DFT results

According to LAK, In2 Li1 Rh1 [Fm-3m, No. 225] (remark: not checked against measurements) has a G/A (ballistic) across (001) of 0.796 ×10¹⁵ S/m², a G/A (ballistic) across (110) of 0.771 ×10¹⁵ S/m², a G/A (ballistic) across (111) of 0.801 ×10¹⁵ S/m² and a mean ballistic G/A, averaged over all planes of 0.789 ×10¹⁵ S/m².

According to HSE, RhPb2 [I4/mcm] (r2SCAN structure) has a G/A (ballistic) across (001) of 0.417 ×10¹⁵ S/m², a G/A (ballistic) across (100) of 0.523 ×10¹⁵ S/m², a G/A (ballistic) across (110) of 0.512 ×10¹⁵ S/m², a G/A (ballistic) across (101) of 0.459 ×10¹⁵ S/m² and a G/A (ballistic) across (111) of 0.466 ×10¹⁵ S/m².

According to LAK, B2 Rh5 Sc3 [P4/mbm, No. 127] (r2SCAN structure) has a G/A (ballistic) across (001) of 0.549 ×10¹⁵ S/m², a G/A (ballistic) across (100) of 0.275 ×10¹⁵ S/m², a G/A (ballistic) across (110) of 0.248 ×10¹⁵ S/m², a G/A (ballistic) across (101) of 0.538 ×10¹⁵ S/m² and a G/A (ballistic) across (111) of 0.528 ×10¹⁵ S/m².

According to LAK, Al1 Ni2 Zr1 [Fm-3m, No. 225] (remark: not checked against measurements; the lattice has imaginary phonons at 295 K in one or more functionals) has a G/A (ballistic) across (001) of 0.685 ×10¹⁵ S/m², a G/A (ballistic) across (110) of 0.767 ×10¹⁵ S/m², a G/A (ballistic) across (111) of 0.827 ×10¹⁵ S/m² and a mean ballistic G/A, averaged over all planes of 0.771 ×10¹⁵ S/m².